DFT results

According to r2SCAN meta-GGA, the Ti-Cu-Zn compound TiCu$_3$Zn$_9$ (C2/m, No. 12) has a plasma frequency of 3.75 eV, a rms Fermi velocity of 4.61 ×10⁵ m/s, a resistivity times mean free path of 17.4 ×10⁻¹⁶ Ω m², a lowest plasma frequency of 3.33 eV, a highest plasma frequency of 4.42 eV and a resistivity times mean free path along best axis of 13.3 ×10⁻¹⁶ Ω m².

At the r2SCAN meta-GGA level, the Fe-Rh-Zn-Al compound Fe$_2$Rh$_4$ZnAl (P4/mmm, No. 123) shows a plasma frequency of 4.22 eV, a rms Fermi velocity of 9.56 ×10⁵ m/s, a resistivity times mean free path of 28.3 ×10⁻¹⁶ Ω m², a lowest plasma frequency of 4.21 eV, a highest plasma frequency of 4.22 eV and a resistivity times mean free path along best axis of 28.1 ×10⁻¹⁶ Ω m².

According to r2SCAN meta-GGA, the Y-Cu compound Y$_6$Cu$_5$ (Immm, No. 71) has a plasma frequency of 3.28 eV, a rms Fermi velocity of 3.72 ×10⁵ m/s, a resistivity times mean free path of 18.1 ×10⁻¹⁶ Ω m², a lowest plasma frequency of 2.50 eV, a highest plasma frequency of 3.69 eV and a resistivity times mean free path along best axis of 14.2 ×10⁻¹⁶ Ω m².

According to r2SCAN meta-GGA, the Ho-Rh compound HoRh$_2$ (Fd$\bar{3}$m, No. 227) has a plasma frequency of 3.69 eV, a rms Fermi velocity of 4.41 ×10⁵ m/s and a resistivity times mean free path of 16.3 ×10⁻¹⁶ Ω m².

According to r2SCAN meta-GGA, the Ti-Ni-Zn compound Ti$_2$NiZn (Pmma, No. 51) has a plasma frequency of 2.53 eV, a rms Fermi velocity of 2.44 ×10⁵ m/s, a resistivity times mean free path of 20.5 ×10⁻¹⁶ Ω m², a lowest plasma frequency of 1.71 eV, a highest plasma frequency of 2.94 eV and a resistivity times mean free path along best axis of 16.6 ×10⁻¹⁶ Ω m².

At the r2SCAN meta-GGA level, the Ca-Mg-Cu compound Ca$_2$Mg$_3$Cu (P6$_3$/mmc, No. 194) shows a plasma frequency of 4.42 eV, a rms Fermi velocity of 5.10 ×10⁵ m/s, a resistivity times mean free path of 14.5 ×10⁻¹⁶ Ω m², a lowest plasma frequency of 4.30 eV, a highest plasma frequency of 4.65 eV and a resistivity times mean free path along best axis of 14.4 ×10⁻¹⁶ Ω m².

According to r2SCAN meta-GGA, the vanadium carbide V$_3$C (Pnma, No. 62) has a plasma frequency of 2.66 eV, a rms Fermi velocity of 1.90 ×10⁵ m/s, a resistivity times mean free path of 14.1 ×10⁻¹⁶ Ω m², a lowest plasma frequency of 1.95 eV, a highest plasma frequency of 3.22 eV and a resistivity times mean free path along best axis of 9.86 ×10⁻¹⁶ Ω m².

According to r2SCAN meta-GGA, C14 CeOs$_2$ has a plasma frequency of 3.20 eV, a rms Fermi velocity of 2.66 ×10⁵ m/s, a resistivity times mean free path of 13.5 ×10⁻¹⁶ Ω m², a lowest plasma frequency of 2.91 eV, a highest plasma frequency of 3.73 eV and a resistivity times mean free path along best axis of 10.5 ×10⁻¹⁶ Ω m².

At the r2SCAN meta-GGA level, the Ba-Pt-Sn compound BaPt$_2$Sn$_2$ (C2/m, No. 12) shows a plasma frequency of 3.94 eV, a rms Fermi velocity of 6.71 ×10⁵ m/s, a resistivity times mean free path of 23.2 ×10⁻¹⁶ Ω m², a lowest plasma frequency of 3.79 eV, a highest plasma frequency of 4.07 eV and a resistivity times mean free path along best axis of 22.2 ×10⁻¹⁶ Ω m².

According to r2SCAN meta-GGA, Ca5MgIn4 (P4/mmm) has a plasma frequency of 5.11 eV, a rms Fermi velocity of 7.72 ×10⁵ m/s, a resistivity times mean free path of 15.4 ×10⁻¹⁶ Ω m², a lowest plasma frequency of 4.32 eV, a highest plasma frequency of 5.46 eV and a resistivity times mean free path along best axis of 13.9 ×10⁻¹⁶ Ω m².

At the r2SCAN meta-GGA level, the Ca-Pt-Ag compound Ca$_6$Pt$_5$Ag (Cmmm, No. 65) shows a plasma frequency of 3.93 eV, a rms Fermi velocity of 8.62 ×10⁵ m/s, a resistivity times mean free path of 28.8 ×10⁻¹⁶ Ω m², a lowest plasma frequency of 3.91 eV, a highest plasma frequency of 3.97 eV and a resistivity times mean free path along best axis of 28.1 ×10⁻¹⁶ Ω m².

According to r2SCAN meta-GGA, Y3PtGa5 (P-62m) has a plasma frequency of 2.57 eV, a rms Fermi velocity of 4.63 ×10⁵ m/s, a resistivity times mean free path of 35.4 ×10⁻¹⁶ Ω m², a lowest plasma frequency of 2.33 eV, a highest plasma frequency of 3.00 eV and a resistivity times mean free path along best axis of 25.0 ×10⁻¹⁶ Ω m².

According to r2SCAN meta-GGA, Sr3La (P-6m2) has a plasma frequency of 0.86 eV, a rms Fermi velocity of 2.10 ×10⁵ m/s, a resistivity times mean free path of 154 ×10⁻¹⁶ Ω m², a lowest plasma frequency of 0.56 eV, a highest plasma frequency of 0.98 eV and a resistivity times mean free path along best axis of 121 ×10⁻¹⁶ Ω m².

According to r2SCAN meta-GGA, Zr4InSnC2 (P-6m2) has a plasma frequency of 3.88 eV, a rms Fermi velocity of 5.81 ×10⁵ m/s, a resistivity times mean free path of 19.4 ×10⁻¹⁶ Ω m², a lowest plasma frequency of 2.72 eV, a highest plasma frequency of 4.35 eV and a resistivity times mean free path along best axis of 15.7 ×10⁻¹⁶ Ω m².

According to r2SCAN meta-GGA, the Ti-Nb-In compound Ti$_4$Nb$_5$In$_2$ (C2/m, No. 12) has a plasma frequency of 2.94 eV, a rms Fermi velocity of 2.64 ×10⁵ m/s, a resistivity times mean free path of 16.3 ×10⁻¹⁶ Ω m², a lowest plasma frequency of 2.06 eV, a highest plasma frequency of 4.09 eV and a resistivity times mean free path along best axis of 8.93 ×10⁻¹⁶ Ω m².

According to r2SCAN meta-GGA, Y3Rh4Ga2 (C2/m) has a plasma frequency of 3.82 eV, a rms Fermi velocity of 4.70 ×10⁵ m/s, a resistivity times mean free path of 16.8 ×10⁻¹⁶ Ω m², a lowest plasma frequency of 3.11 eV, a highest plasma frequency of 4.70 eV and a resistivity times mean free path along best axis of 12.2 ×10⁻¹⁶ Ω m².

At the r2SCAN meta-GGA level, the Zr-Nb-Pt compound ZrNbPt$_4$ (C2/m, No. 12) shows a plasma frequency of 4.50 eV, a rms Fermi velocity of 6.60 ×10⁵ m/s, a resistivity times mean free path of 16.9 ×10⁻¹⁶ Ω m², a lowest plasma frequency of 4.04 eV, a highest plasma frequency of 4.76 eV and a resistivity times mean free path along best axis of 15.1 ×10⁻¹⁶ Ω m².

At the r2SCAN meta-GGA level, the Ti-Pd-In compound TiPd$_8$In$_2$ (C2/m, No. 12) shows a plasma frequency of 3.31 eV, a rms Fermi velocity of 3.66 ×10⁵ m/s, a resistivity times mean free path of 18.1 ×10⁻¹⁶ Ω m², a lowest plasma frequency of 3.02 eV, a highest plasma frequency of 3.46 eV and a resistivity times mean free path along best axis of 16.0 ×10⁻¹⁶ Ω m².

According to r2SCAN meta-GGA, ordered Zr$_{0.5}$Ti$_{0.5}$In$_{0.5}$Al$_{0.5}$ (P4mm, No. 99) has a plasma frequency of 3.71 eV, a rms Fermi velocity of 3.63 ×10⁵ m/s, a resistivity times mean free path of 14.7 ×10⁻¹⁶ Ω m², a lowest plasma frequency of 2.31 eV, a highest plasma frequency of 4.24 eV and a resistivity times mean free path along best axis of 11.2 ×10⁻¹⁶ Ω m².

At the r2SCAN meta-GGA level, Ta$_3$GeC$_2$ (P6$_3$/mmc, No. 194) shows a plasma frequency of 4.76 eV, a rms Fermi velocity of 5.59 ×10⁵ m/s, a resistivity times mean free path of 13.2 ×10⁻¹⁶ Ω m², a lowest plasma frequency of 4.60 eV, a highest plasma frequency of 4.84 eV and a resistivity times mean free path along best axis of 12.4 ×10⁻¹⁶ Ω m².

At the r2SCAN meta-GGA level, the Ba-Pd-Ga-Sn compound Ba$_2$Pd$_3$Ga$_4$Sn (P$\bar{4}$m2, No. 115) shows a plasma frequency of 3.75 eV, a rms Fermi velocity of 4.69 ×10⁵ m/s, a resistivity times mean free path of 17.3 ×10⁻¹⁶ Ω m², a lowest plasma frequency of 2.17 eV, a highest plasma frequency of 4.33 eV and a resistivity times mean free path along best axis of 13.2 ×10⁻¹⁶ Ω m².

At the r2SCAN meta-GGA level, the V-Mn-Fe compound V$_4$MnFe (C2/m, No. 12) shows a plasma frequency of 4.05 eV, a rms Fermi velocity of 3.74 ×10⁵ m/s, a resistivity times mean free path of 11.8 ×10⁻¹⁶ Ω m², a lowest plasma frequency of 3.03 eV, a highest plasma frequency of 4.50 eV and a resistivity times mean free path along best axis of 9.49 ×10⁻¹⁶ Ω m².

At the r2SCAN meta-GGA level, the V-Pt-Ag compound VPt$_6$Ag (P4/mmm, No. 123) shows a plasma frequency of 4.40 eV, a rms Fermi velocity of 3.24 ×10⁵ m/s, a resistivity times mean free path of 9.15 ×10⁻¹⁶ Ω m², a lowest plasma frequency of 3.38 eV, a highest plasma frequency of 4.83 eV and a resistivity times mean free path along best axis of 7.70 ×10⁻¹⁶ Ω m².

At the r2SCAN meta-GGA level, ordered Hf$_{0.5}$Ti$_{0.5}$N (P4/mmm, No. 123) shows a plasma frequency of 7.82 eV, a rms Fermi velocity of 7.93 ×10⁵ m/s, a resistivity times mean free path of 6.53 ×10⁻¹⁶ Ω m², a lowest plasma frequency of 7.81 eV, a highest plasma frequency of 7.82 eV and a resistivity times mean free path along best axis of 6.42 ×10⁻¹⁶ Ω m².

At the r2SCAN+rVV10 level, the barium bismuth phosphide Ba$_5$BiP$_2$ (I4/mcm, No. 140) shows a plasma frequency of 0.48 eV, a rms Fermi velocity of 2.17 ×10⁵ m/s, a resistivity times mean free path of 477 ×10⁻¹⁶ Ω m², a lowest plasma frequency of 0.41 eV, a highest plasma frequency of 0.52 eV and a resistivity times mean free path along best axis of 431 ×10⁻¹⁶ Ω m².

At the r2SCAN meta-GGA level, the yttrium copper indium germanide Y$_2$Cu$_4$InGe$_3$ (P$\bar{4}$m2, No. 115) shows a plasma frequency of 4.57 eV, a rms Fermi velocity of 6.83 ×10⁵ m/s, a resistivity times mean free path of 17.1 ×10⁻¹⁶ Ω m², a lowest plasma frequency of 3.60 eV, a highest plasma frequency of 4.98 eV and a resistivity times mean free path along best axis of 14.5 ×10⁻¹⁶ Ω m².

At the r2SCAN+rVV10 level, the silver bismuth indium selenide Ag$_3$Bi$_3$InSe$_8$ (R$\bar{3}$m, No. 166) shows a plasma frequency of 2.81 eV, a rms Fermi velocity of 5.31 ×10⁵ m/s, a resistivity times mean free path of 34.6 ×10⁻¹⁶ Ω m², a lowest plasma frequency of 2.60 eV, a highest plasma frequency of 2.91 eV and a resistivity times mean free path along best axis of 32.8 ×10⁻¹⁶ Ω m².

At the r2SCAN meta-GGA level, the gold gallium tin antimonide Au$_7$GaSn$_2$Sb$_2$ (I4/mmm, No. 139) shows a plasma frequency of 6.20 eV, a rms Fermi velocity of 9.24 ×10⁵ m/s, a resistivity times mean free path of 12.4 ×10⁻¹⁶ Ω m², a lowest plasma frequency of 3.45 eV, a highest plasma frequency of 7.19 eV and a resistivity times mean free path along best axis of 9.47 ×10⁻¹⁶ Ω m².

According to r2SCAN meta-GGA, Sc$_4$AsPTe$_2$ (P2/m, No. 10) has a plasma frequency of 3.50 eV, a rms Fermi velocity of 4.75 ×10⁵ m/s, a resistivity times mean free path of 19.9 ×10⁻¹⁶ Ω m², a lowest plasma frequency of 2.26 eV, a highest plasma frequency of 4.00 eV and a resistivity times mean free path along best axis of 15.2 ×10⁻¹⁶ Ω m².

According to r2SCAN meta-GGA, Sc$_3$Au$_4$Ge$_2$Si$_2$ (Immm, No. 71) has a plasma frequency of 2.76 eV, a rms Fermi velocity of 4.94 ×10⁵ m/s, a resistivity times mean free path of 35.9 ×10⁻¹⁶ Ω m², a lowest plasma frequency of 1.96 eV, a highest plasma frequency of 3.62 eV and a resistivity times mean free path along best axis of 23.5 ×10⁻¹⁶ Ω m².

At the r2SCAN meta-GGA level, the La-Pd-Ag compound LaPdAg (Pnma, No. 62) shows a plasma frequency of 3.32 eV, a rms Fermi velocity of 4.53 ×10⁵ m/s, a resistivity times mean free path of 21.7 ×10⁻¹⁶ Ω m², a lowest plasma frequency of 2.90 eV, a highest plasma frequency of 3.65 eV and a resistivity times mean free path along best axis of 17.8 ×10⁻¹⁶ Ω m².

According to r2SCAN+U, the strontium americium titanium oxide SrAm$_2$Ti$_2$O$_7$ (I4/mmm, No. 139) has a plasma frequency of 0.44 eV, a rms Fermi velocity of 0.91 ×10⁵ m/s, a resistivity times mean free path of 257 ×10⁻¹⁶ Ω m², a lowest plasma frequency of 0.14 eV, a highest plasma frequency of 0.53 eV and a resistivity times mean free path along best axis of 179 ×10⁻¹⁶ Ω m².